First-principles data

## initially bare Mo(110), then modified (added H: 14.3 per nm²), recoil ejection of Mo from the surface, kick along the outward normal to the Mo atom, which has 10 Mo-Mo and 3 Mo-H bonds to the surface and lies 1.08 Å below the highest atom, 0.84 nm² cell at 0 K, one trajectory after a recoil of 8.582 eV
r2SCAN molecular dynamics results
peak restoring force on Mo: 3.05 eV/Å
Mo rise at F_max: 0.48 Å
polar ejection angle θ as the Mo clears the surface: 23 degrees
lateral kinetic energy of the Mo atom as it clears the surface: 0.08 eV
kinetic energy E_k of the slab as the molybdenum atom comes free of the surface: 0.39 eV
largest slab-atom displacement at the moment the ejected Mo comes clear: 0.43 Å